Calculated properties

| Formula | Case | Method | Remark | Carbon-13 contact hyperfine coupling [MHz] | b(¹³C) (where A∥ = a + 2b) [MHz] |
|---|---|---|---|---|---|
| cubic diamond (C) | Be-vacancy complex, charge -3, spin 1/2, about Cs symmetry, nucleus: C with 4 C at 1.54 to 1.56 Å, 2.48 Å from the atom with the most spin, mean of 2 alike | r2SCAN on HSE06 geometries | in a test radical the isotropic part was over 25% off the all-electron value | 19.2 | 2.39 |